Simulation summary

The 193Ir Mössbauer spectrum of tetragonal Ir6MoTa (P4/mmm) was studied in r2SCAN, where its average isomer shift relative to Ir metal equals 0.47 mm/s.